First-principles data

We ran HSE03 on paramontroseite vanadium dioxide and found that its largest spin moment on one atom is 0.885 μB.
When a neutral missing zirconium atom (v_Zr) in ZrPd5As [P4/mmm, no. 123] (28-atom host supercell, chemical potentials taken from the elemental phases) is calculated with r2SCAN+D3(BJ), the defect formation energy is 3.5 eV.
When Pt substituting for Pd (next to 8 Pd and 4 Sn) in Pd2AgSn [P4/mmm] (1 in 16) is calculated with hybrid DFT (HSE06), the density of states within about 0.4 eV of the Fermi level is 0.401 states/eV per atom.
When Fe12B5Si [Immm, no. 71] is calculated with MGGAC, the density of states within about 0.4 eV of the Fermi level is 0.544 states/eV per atom, the spin polarisation near the Fermi level is -39.48 % and the largest spin moment on one atom is 2.750 μB.